wurtzite AlN (P63mc), Sr on Al's site, charge -1, no free-carrier scattering, 1e20 defects/cm³ / HSE06 (partly with r2SCAN force constants) + T-matrix and Boltzmann transport (remark: the same calculation in r2SCAN missed its lab check on dopants that give free carriers; the defect's scattering is probably a little low) / lattice thermal conductivity at 300 K (perpendicular to c): 115 W/(m K) / lattice thermal conductivity at 300 K (along c): 115 W/(m K)
4H-silicon carbide, Zr<sub>C</sub> center, 4H structure, Zr displaced from the quasi-cubic C site on relaxation, defect charge +1, 1 unpaired spin, no electron-phonon scattering, defect density 1e20 cm^-3, orientationally averaged / PBEsol (partly with r2SCAN force constants) + T-matrix and Boltzmann transport (remark: the same calculation in r2SCAN missed its lab check on dopants that give free carriers; leaves out scattering by the defect's spin or reorientation; from a small supercell, whose images affect the defect strongly) / lattice thermal conductivity at 300 K (with only the defect's mass change): 168 W/(m K)
alpha-aluminum oxide, Ge<sub>Al</sub> center, +1 charge state, 1 × 10²⁰ defects per cm³, excluding scattering by free carriers, isotropic average / HSE06 (partly with r2SCAN force constants) + T-matrix and Boltzmann transport (remark: the same calculation in r2SCAN missed its lab check on dopants that give free carriers; the defect's scattering is probably a little low) / lattice thermal conductivity at 300 K (free paths limited by boundaries to 20 nm): 11.7 W/(m K) / lattice thermal conductivity at 300 K (free paths limited by boundaries to 100 nm): 18.8 W/(m K) / lattice thermal conductivity at 300 K (free paths limited by boundaries to 1000 nm): 27.5 W/(m K)
MgO (Fm-3m), F on O's site, charge +1, no free-carrier scattering / r2SCAN + T-matrix and Boltzmann transport (remark: this method missed its lab check on dopants that give free carriers; the defect's scattering is probably a little low) / lattice thermal conductivity at 300 K (1e17 defects/cm³): 53.8 W/(m K) / lattice thermal conductivity at 300 K (1e18 defects/cm³): 53.7 W/(m K) / lattice thermal conductivity at 300 K (1e19 defects/cm³): 53.2 W/(m K) / lattice thermal conductivity at 300 K (1e20 defects/cm³): 49.2 W/(m K) / lattice thermal conductivity at 300 K (1e21 defects/cm³): 34.9 W/(m K)
baddeleyite-type hafnia, oxygen vacancies, three-coordinate oxygen site, charge state +2, defect density 1 × 10^20 cm^-3, without electron-phonon scattering, unit cell with a < b < c / PBEsol (partly with r2SCAN force constants) + T-matrix and Boltzmann transport (remark: the same calculation in r2SCAN missed its lab check on dopants that give free carriers; the defect's scattering is probably a little low; the host's anharmonic force constants fit less well than usual; a lower structure may have been missed; this charge state may not be the stable one) / lattice thermal conductivity at 300 K (along a): 10.8 W/(m K) / lattice thermal conductivity at 300 K (along b): 12.2 W/(m K) / lattice thermal conductivity at 300 K (perpendicular to a and b): 9.42 W/(m K)
corundum-type gallium(III) oxide, Li<sub>i</sub> center, q = +1, w/o free-carrier scattering, directional avg. / HSE06 (partly with r2SCAN force constants) + T-matrix and Boltzmann transport (remark: the same calculation in r2SCAN missed its lab check on dopants that give free carriers; the defect's scattering is probably a little low) / lattice thermal conductivity at 300 K (1e17 defects/cm³): 14.7 W/(m K) / lattice thermal conductivity at 300 K (1e18 defects/cm³): 14.7 W/(m K) / lattice thermal conductivity at 300 K (1e19 defects/cm³): 14.6 W/(m K) / lattice thermal conductivity at 300 K (1e20 defects/cm³): 13.8 W/(m K) / lattice thermal conductivity at 300 K (1e21 defects/cm³): 10.2 W/(m K)
indium gallium zinc oxide (R3m), Fe<sub>Zn</sub> center, ordered cell, q = +1, 5 unpaired spins, no phonon-electron scattering, n<sub>def</sub> = 1e20 cm⁻³, isotropic average / r2SCAN + T-matrix and Boltzmann transport (remark: this method missed its lab check on dopants that give free carriers; the defect's scattering is probably a little low; leaves out scattering by the defect's spin or reorientation; the real, disordered material conducts heat much less well) / lattice thermal conductivity at 300 K (with only the defect's force-constant change): 23.9 W/(m K)
aluminum antimonide, Sn<sub>Sb</sub> center, charge state -1, free-carrier scattering neglected, defect concentration 1 × 10²⁰ cm⁻³ / r2SCAN + T-matrix and Boltzmann transport (remark: this method missed its lab check on dopants that give free carriers; the defect's scattering is probably a little low; the change in the bonds probably reaches beyond the atoms calculated) / lattice thermal conductivity at 300 K (with only the defect's force-constant change): 52.1 W/(m K)